When a neutral oxygen vacancy (V_O) (4-fold site) in SrMgS2O8 (R-3) (48-site supercell) is calculated with DFT-HSE06, the mean outward shift of the defect site's first shell of neighbours is -0.089 Å and the largest shift of a host atom is 0.369 Å.
We ran DFT-r2SCAN on a neutral zinc vacancy (V_Zn) (next to 3 S and 1 Se) in ordered Cd0.25Zn0.75S0.75Se0.25 (Pma2) (32-site supercell) and found that its mean outward shift of the defect site's first shell of neighbours is -0.035 Å and its largest shift of a host atom is 0.204 Å.
When a neutral H vacancy in LiAcSbH (P3m1) (32-atom cell) is calculated with DFT-r2SCAN, the mean outward shift of the defect site's first shell of neighbours is 0.340 Å and the largest shift of a host atom is 0.340 Å.
When neutral antisite tellurium on the selenium sublattice (Te_Se) (site 2 of 3) in ordered ZnS0.2Se0.6Te0.2 (Cm) (30-site supercell) is calculated with DFT-r2SCAN, the mean outward shift of the defect site's first shell of neighbours is 0.129 Å and the largest shift of a host atom is 0.134 Å.
When neutral antisite tin on the indium sublattice (Sn_In) (site 1 of 4) in intermetallic In9Sn2Bi (P4/mmm) (24-site supercell) is calculated with DFT-r2SCAN, the mean outward shift of the defect site's first shell of neighbours is 0.002 Å and the largest shift of a host atom is 0.019 Å.
We ran DFT-r2SCAN on a neutral silver vacancy (V_Ag) in intermetallic TiAg2Al9 (P4/mmm) (48-site supercell) and found that its mean outward shift of the defect site's first shell of neighbours is -0.053 Å and its largest shift of a host atom is 0.218 Å.
When neutral antisite nickel on the platinum sublattice (Ni_Pt) in intermetallic Fe3PtNi4 (I4/mmm) (32-site supercell) is calculated with DFT-r2SCAN, the mean outward shift of the defect site's first shell of neighbours is -0.044 Å and the largest shift of a host atom is 0.049 Å.
We ran DFT-r2SCAN on a neutral lanthanum vacancy (V_La) in LaTaN2O (Pbcm) (40-site supercell) and found that its mean outward shift of the defect site's first shell of neighbours is 0.210 Å and its largest shift of a host atom is 0.355 Å.
When a neutral magnesium vacancy (V_Mg) (site 1 of 4) in intermetallic Mg9In2Al (P4/mmm) (48-site supercell) is calculated with DFT-r2SCAN, the mean outward shift of the defect site's first shell of neighbours is -0.051 Å and the largest shift of a host atom is 0.136 Å.
We ran DFT-r2SCAN on a neutral B vacancy in Nb4InGaB2 (P-6m2) (32-atom cell) and found that its mean outward shift of the defect site's first shell of neighbours is -0.002 Å and its largest shift of a host atom is 0.033 Å.
When a neutral aluminum vacancy (V_Al) (next to 2 P and 2 Sb) in Al3P2Sb (Imm2) (54-site supercell) is calculated with DFT-r2SCAN, the mean outward shift of the defect site's first shell of neighbours is -0.179 Å and the largest shift of a host atom is 0.473 Å.
When a neutral O vacancy (next to 2 Cr and 1 Te) in MnCr2TeO8 (Cmmm) (24-atom cell) is calculated with DFT-r2SCAN (remark: not the ground state), the mean outward shift of the defect site's first shell of neighbours is 0.001 Å and the largest shift of a host atom is 0.147 Å.